β-Si3N4(0001) with 6.0 OH and 6.0 NH per nm², band of the antisymmetric Hf-Cl stretch of Cl bonded to Hf (2 modes per cell) at the reacting site after the step O-H* + HfCl4 → O-HfCl3* + HCl, 1.5 nm² cell
functional: r²SCAN+rVV10
remark: the product may have lower forms; less sure, as it couples to atoms that were held
relative weight of the specified vibration in the band: 79 %

InGaZnO₄ (amorphous, surface OH: 6.9 nm⁻²), band of the bend of OH bonded to Ga (mixed with the bend of OH bonded to two Zn; one mode per cell) at the reacting site before the step O-SiH2(NEt2)* + H2O → O-SiH2(OH)* + HNEt2 (earlier: SiH2(NEt2)2 binds at O-H and loses NEt2 as HNEt2), 1.2 nm² surface cell
functional: r²SCAN+rVV10
remark: one small patch, and a learned potential made the glass
relative weight of the specified vibration in the band: 74 %

SiO₂ (amorphous, surface OH: 4.1 nm⁻²), band of the Si-O stretch of OH bonded to Si (mixed with the motion of the slab's own bonds; the lower in wavenumber of 2 such; one mode per cell) at the reacting site before the step O-H* + SiPh(OMe)3 → O-SiPh(OMe)2* + MeOH, 1.5 nm² surface cell
functional: r²SCAN+rVV10
remark: one small patch, and a learned potential made the glass; less sure, as it couples to atoms that were held
relative weight of the specified vibration in the band: 76 %

4H-SiC(0001) surface with each topmost Si atom terminated by one OH group, band of the bend of OH bonded to Si (mixed with the Si-O stretch of OH bonded to Si; motion of the slab's own bonds; 7 modes per cell) at the reacting site after the step O-H* + HfCl4 → O-HfCl3* + HCl, 1.0 nm² surface cell
functional: r²SCAN+rVV10
remark: an idealized termination; the product may have lower forms
relative weight of the specified vibration in the band: 72 %

hydroxylated monoclinic HfO2(-111), with 2.3 terminal OH and 2.3 bridging OH per nm², band of the skeletal bend at Mo bonded to four F and three O (mixed with the Mo-F stretch of F bonded to Hf and Mo; skeletal bend at Hf bonded to two F and six O; one mode per cell) at the reacting site after the step O-MoF5* + H2O → O-MoF4(OH)* + HF (earlier: MoF6 binds at O-H and loses F as HF), 1.3 nm² cell
functional: r²SCAN+rVV10
remark: other bonds also changed, which the equation doesn't show; the product may have lower forms; less sure, as it couples to atoms that were held
relative weight of the specified vibration in the band: 31 %

bare Ru(0001), band of the skeletal bend at CH bonded to two C and N (mixed with the rock of CH3 bonded to C; Ru-N stretch of N bonded to two C and Ru; the highest in wavenumber of 3 such; one mode per cell) at the reacting site after the step SiH3(NiPr2) → SiH3* + NiPr2*, 1.0 nm² cell
functional: r²SCAN+rVV10
remark: the product may have lower forms
relative weight of the specified vibration in the band: 47 %

clean (111) surface of iridium, band of the bend of CH bonded to two C, Ir and Pt (mixed with the bend of CH bonded to two C and Pt; twist of CH2 bonded to C and Ir; the 2nd highest in wavenumber of 5 such; one mode per cell) at the reacting site after the step Pt(MeCp)Me3 → C9H15Pt* + H* (Pt(MeCp)Me3 dissociates at a C-H bond of the ring's methyl), 1.0 nm² surface cell
functional: r²SCAN+rVV10
remark: the product may have lower forms
relative weight of the specified vibration in the band: 43 %

unpassivated Si(100) reconstructed into asymmetric dimers with p(2×2) periodicity, band of the symmetric N-C stretch of CH3 bonded to N (mixed with the rock of CH3 bonded to N; Si-N stretch of N bonded to two C and Si; one mode per cell) at the reacting site after the step SiMe3(NMe2) → SiMe3* + NMe2*, 1.2 nm² surface cell
functional: r²SCAN+rVV10
remark: the product may have lower forms
relative weight of the specified vibration in the band: 59 %

clean (110) surface of molybdenum, band of the rock of CH3 bonded to C (mixed with the torsion of CH3 bonded to C; skeletal bend at CH bonded to two C and N; the 8th highest in wavenumber of 8 such; one mode per cell) at the reacting site after the step SiH3(NiPr2) → SiH3* + NiPr2*, 1.1 nm² surface cell
functional: r²SCAN+rVV10
remark: the product may have lower forms
relative weight of the specified vibration in the band: 39 %

clean (111) surface of rhodium, band of the bend of CH bonded to two C and Rh (mixed with the C-C stretch of CH bonded to two C and Rh; the 3rd highest in wavenumber of 6 such; 2 modes per cell) at the reacting site after the step RuCp2 → Ru(C5H5)* + C5H5*, 1.0 nm² surface cell
functional: r²SCAN+rVV10
remark: the product may have lower forms
relative weight of the specified vibration in the band: 71 %

clean (111) surface of aluminum, band of the torsion of CH3 bonded to N (3 modes per cell) at the reacting site after the step Hf(NMe2)4 → Hf(NMe2)3* + NMe2*, 1.1 nm² surface cell
functional: r²SCAN+rVV10
remark: the product may have lower forms
relative weight of the specified vibration in the band: 56 %